First-principles data

| crystal | space group | case | functional | remark | net p spin on the atom (in its PAW sphere) [electrons] |
|---|---|---|---|---|---|
| polar orthorhombic HfO₂ | Pca2₁ | strontium-for-hafnium substitution complexed with a fluorine-for-oxygen substitution (Sr_Hf–F_O), charge 0, spin 1/2, on the O site with 3 Hf at a mean 2.10 Å, about C1 symmetry, nucleus: O with 1 O at 2.07 Å, 2 Hf at 2.08 Å and 1 Sr at 2.33 Å, with the most spin | HSE06 hybrid DFT | this charge is never the stable one; the electron may be partly the host's own | 0.510 |
| bixbyite Y₂O₃ | - | oxygen interstitial complexed with the hydrogen interstitial (Oᵢ–Hᵢ), charge 0, spin 1/2, about C1 symmetry, nucleus: O with 1 O at 2.23 Å and 4 Y at 2.25 to 2.35 Å, 2.23 Å from the atom with the most spin | HSE06 hybrid DFT | this charge is never the stable one | 0.282 |
| alpha-Al₂O₃ | R3̄c | zinc-for-aluminum substitution complexed with a hafnium-for-aluminum substitution (Zn_Al–Hf_Al), charge +1, spin 1/2, about C1 symmetry, nucleus: O with 4 Al at 1.86 to 1.99 Å, 2.4 Å from the atom with the most spin | HSE06 hybrid DFT | HSE06, which gave the structure, may spread the hole too far | 0.077 |
| β-Si₃N₄ | P6₃/m | palladium-for-silicon substitution (Pd_Si), charge -1, spin 3/2, about Cs symmetry, nucleus: N with 3 Si at 1.75 Å, 2.94 Å from the atom with the most spin | HSE06 hybrid DFT | the ground state is unsure | 0.025 |
| wurtzite ZnO | - | sodium-for-zinc substitution complexed with a sodium-for-zinc substitution (Na_Zn–Na_Zn), charge -1, spin 1/2, about Cs symmetry, nucleus: O with 2 Zn at 1.98 Å and 2 Na at 2.25 to 2.27 Å, with the most spin | HSE06 hybrid DFT | - | 0.688 |
| wurtzite GaN | P6₃mc | tin-for-gallium substitution complexed with an iron-for-gallium substitution (Sn_Ga–Fe_Ga), charge 0, spin 2, about Cs symmetry, nucleus: N with 2 Ga at 1.92 Å, 1 Sn at 2.00 Å and 1 Fe at 2.10 Å, 2.1 Å from the atom with the most spin | HSE06 hybrid DFT | - | 0.019 |
| rock-salt MgO | - | titanium-for-magnesium substitution complexed with a boron-for-magnesium substitution (Ti_Mg–B_Mg), charge -1, spin 1, about Cs symmetry, nucleus: O with 5 Mg at 1.96 to 2.07 Å, 3.68 Å from the atom with the most spin, mean of 2 alike | HSE06 hybrid DFT | - | 0.015 |
| beta-Ga₂O₃ | - | silver-for-gallium substitution (Ag_Ga), charge +1, spin 1/2, on the Ga site with 6 O at a mean 2.00 Å, about C1 symmetry, nucleus: O with 2 Ga at 1.85 to 1.95 Å and 1 Ag at 2.15 Å, with the most spin | HSE06 hybrid DFT | - | 0.300 |
| α-quartz GeO₂ | P3₁21 | missing oxygen atom complexed with a fluorine-for-oxygen substitution (V_O–F_O), charge 0, spin 1/2, about C1 symmetry, nucleus: O with 2 Ge at 1.73 to 1.79 Å, 1.79 Å from the atom with the most spin | HSE06 hybrid DFT | this charge is never the stable one | 0.040 |
| rutile SnO₂ | P4₂/mnm | fluorine-for-oxygen substitution complexed with an aluminum-for-tin substitution (F_O–Al_Sn), charge +1, spin 1/2, about Cs symmetry, nucleus: O with 1 Al at 2.04 Å and 2 Sn at 2.24 Å, with the most spin | HSE06 hybrid DFT | - | 0.698 |
| h-BN | P6₃/mmc | magnesium-for-boron substitution (Mg_B), at the measured lattice, charge +1, spin 1, about C3v symmetry, nucleus: N with 3 B at 1.44 to 1.45 Å, 2.42 Å from the atom with the most spin, mean of 6 alike | HSE06 hybrid DFT | - | 0.029 |
| hexagonal La2O3 | P-3m1 | Sb on La's site, charge +1, spin 1/2, about C3v symmetry, nucleus: O with 1 Sb at 1.99 Å and 3 La at 2.53 to 2.66 Å, 1.99 Å from the atom with the most spin, mean of 3 alike | HSE06 hybrid DFT | this charge is never the stable one | 0.135 |
| sinoite (Si₂N₂O) | - | manganese-for-silicon substitution (Mn_Si), charge -2, spin 5/2, about C1 symmetry, nucleus: O with 1 Si at 1.56 Å and 1 Mn at 1.92 Å, 1.92 Å from the atom with the most spin | HSE06 hybrid DFT | - | 0.038 |
| rutile TiO₂ | - | silver-for-titanium substitution (Ag_Ti), charge 0, spin 1/2, about D2h symmetry, nucleus: O with 3 Ti at 1.95 to 1.97 Å, 4.54 Å from the atom with the most spin, mean of 2 alike | HSE06 hybrid DFT | this charge is never the stable one | 0.006 |
| ordered Hf₀.₅Zr₀.₅O₂ | Pc | silicon-for-hafnium substitution complexed with a carbon-for-oxygen substitution (Si_Hf–C_O), polar orthorhombic phase, Hf and Zr in alternate (001) planes, charge -1, spin 1/2, on the O site with 2 Hf and 2 Zr at a mean 2.19 Å, about C1 symmetry, nucleus: O with 2 Zr at 2.12 to 2.26 Å and 2 Hf at 2.15 to 2.29 Å, 2.79 Å from the atom with the most spin | HSE06 hybrid DFT | this charge is never the stable one | 0.016 |
| wurtzite AlN | P6₃mc | nitrogen interstitial complexed with an yttrium-for-aluminum substitution (Nᵢ–Y_Al), charge +2, spin 1/2, about C1 symmetry, nucleus: N with 4 Al at 1.86 to 1.89 Å, 2.69 Å from the atom with the most spin | HSE06 hybrid DFT | - | 0.035 |
| α-quartz SiO₂ | - | magnesium-for-silicon substitution complexed with a magnesium-for-silicon substitution (Mg_Si–Mg_Si), charge -1, spin 1/2, about C1 symmetry, nucleus: O with 1 O at 1.32 Å and 1 Mg at 2.25 Å, part of the defect and with the most spin | HSE06 hybrid DFT | - | 0.578 |
| InGaZnO₄ | P2/m | rhenium-for-gallium substitution (Re_Ga), Ga and Zn ordered in rows, charge +1, spin 3/2, about C1 symmetry, nucleus: O with 1 Re at 1.93 Å and 2 Zn at 1.98 to 2.07 Å, 1.93 Å from the atom with the most spin | HSE06 hybrid DFT | - | 0.080 |
| monoclinic ZrO₂ | - | mercury-for-zirconium substitution (Hg_Zr), charge -1, spin 1/2, about C1 symmetry, nucleus: O with 2 Zr at 2.01 to 2.10 Å and 1 Hg at 2.12 Å, 2.69 Å from the atom with the most spin | HSE06 hybrid DFT | this charge is never the stable one | 0.174 |
| ZrSiO₄ | I4₁/amd | phosphorus-for-silicon substitution complexed with a fluorine-for-oxygen substitution (P_Si–F_O), charge +1, spin 1/2, about Cs symmetry, nucleus: O with 1 Si at 1.64 Å and 2 Zr at 2.15 to 2.29 Å, 2.79 Å from the atom with the most spin, mean of 2 alike | HSE06 hybrid DFT | this charge is never the stable one | 0.037 |
| HfSiO₄ | I4₁/amd | copper-for-hafnium substitution (Cu_Hf), charge -1, spin 1, about C2v symmetry, nucleus: O with 1 Si at 1.63 Å, 1 Cu at 2.00 Å and 1 Hf at 2.14 Å, 2.0 Å from the atom with the most spin, mean of 2 alike | HSE06 hybrid DFT | - | 0.205 |